Calculated properties

tetragonal TiNi2Cu intermetallic (I4/mmm) | DFT (r2SCAN) | bare intraband plasma frequency ħω_p: 4.33 eV | smallest principal Drude plasma energy ħω_p: 3.94 eV | ħω of the lowest plasmon: 13.24 eV | interband absorption onset energy: 0.46 eV | solar energy absorption of an opaque layer: 43 % | daylight transmission at 10 nm thickness: 15 %
cubic tungsten ruthenium boride W2Ru6B (Fm-3m) | DFT (r2SCAN) | bare intraband plasma frequency ħω_p: 5.13 eV | −ε′/ε″ (633 nm): 0.03 | solar energy absorption of an opaque layer: 34 % | daylight transmission at 10 nm thickness: 8 % | mean interband ε″ (800–2500 nm): 44
orthorhombic strontium gold telluride Sr2AuTe (Cmcm) | r²SCAN+rVV10 | bare intraband plasma frequency ħω_p: 2.92 eV | smallest principal Drude plasma energy ħω_p: 0.81 eV | ħω of the lowest plasmon: 1.41 eV | width of the transparency window above the plasmon: 0.00 eV | solar energy absorption of an opaque layer: 67 % | daylight transmission at 10 nm thickness: 65 %
tetragonal Pd4Pt5Cu intermetallic (P4/mmm) | DFT (r2SCAN) | bare intraband plasma frequency ħω_p: 6.57 eV | smallest principal Drude plasma energy ħω_p: 5.77 eV | −ε′/ε″ (633 nm): 1.1 | solar energy absorption of an opaque layer: 22 % | daylight transmission at 10 nm thickness: 20 % | width of the photon-energy range with hyperbolic dispersion: 0.00 eV